hexagonal GaO3Y (P63cm) by SCAN+rVV10 => calculated maximum bandgap in the neighbourhood of the Fermi energy 3.556 eV, calculated E_LUMO − E_HOMO 3.556 eV
TiN (titanium nitride), Sb substituting for Ti, 1 in 27 by TPSS (remark: doubtful: it includes the strain energy of another functional's geometry) => substitution energy 7.40 eV